First-principles data

Calculations on arsenic substituting for sulfur in ordered HgS0.25Se0.75 (P3m1) (1 of 4 replaced) with PET-MAD-S 1.6 (machine-learned potential) yield a ΔE_sub of 0.96 eV. With MACE-MPA-0 (machine-learned potential), we obtain for silicon substituting for gallium (site 2 of 3) in Ga3AlAs2Sb2 (P1) (1 of 12 replaced) a ΔE_sub of 0.73 eV. Calculations on copper substituting for niobium in lithium niobite (P63/mmc) (1 of 8 replaced) with PET-OMat-S (machine-learned potential) yield a ΔE_sub of 4.12 eV. Calculations on cadmium substituting for zinc in ordered Mg0.5Zn0.5S (Pmn21) (1 of 16 replaced) with r2SCAN+rVV10 yield a ΔE_sub of 0.36 eV. Calculations on ruthenium substituting for scandium in AlB2-type scandium diboride (1 of 8 replaced) with r²SCAN yield a ΔE_sub of 1.24 eV. With r²SCAN, we obtain for nitrogen substituting for oxygen (site 3 of 4) in V2TiMoO8 (Cmm2) (1 of 16 replaced) a ΔE_sub of 3.43 eV. With r2SCAN+rVV10, we obtain for Sn substituting for In (site 1 of 3) in ScIn3GaN5 (R3m) (1 in 9) (remark: doubtful: it includes the strain energy of another functional's geometry) a ΔE_sub of 0.55 eV. With r2SCAN+SOC, we obtain for phosphorus substituting for carbon (site 6 of 6) in GeSi3C3Sn (P1) (1 of 12 replaced) (remark: doubtful: it includes the strain energy of another functional's geometry) a ΔE_sub of 0.11 eV. With HSE06, we obtain for lead substituting for aluminum in MnAlSi (P4/nmm) (1 of 8 replaced) (remark: doubtful) a ΔE_sub of 1.73 eV. With LDA, we obtain for indium substituting for lead in PbBiO2F (P21/m) (1 of 6 replaced) (remark: doubtful: it includes the strain energy of another functional's geometry) a ΔE_sub of 0.60 eV. With PBEsol, we obtain for indium substituting for scandium in NiAs-type scandium monotelluride (P63/mmc) (1 of 18 replaced) a ΔE_sub of 2.34 eV. With PBEsol, we obtain for P substituting for Cd in Cu2CdSnTe4 (I-42m) (1 in 4) a ΔE_sub of 2.21 eV. With r2SCAN+rVV10, we obtain for fluorine substituting for oxygen (2-fold site) in Ba5V5O14 (P-3m1) (1 of 14 replaced) a ΔE_sub of -0.01 eV. Calculations on Zn substituting for Mg in MgLaYAg (P4mm) (1 in 8) with BEEF-vdW yield a ΔE_sub of -0.47 eV. Calculations on cadmium substituting for indium (site 4 of 4) in In4Ga2N3As3 (P3m1) (1 of 16 replaced) with vdW-DF3-opt2 (remark: doubtful: it includes the strain energy of another functional's geometry) yield a ΔE_sub of 0.20 eV. With HSE06, we obtain for carbon substituting for phosphorus in Ca2Cu4Si3P (P4mm) (1 of 4 replaced) a ΔE_sub of 3.38 eV.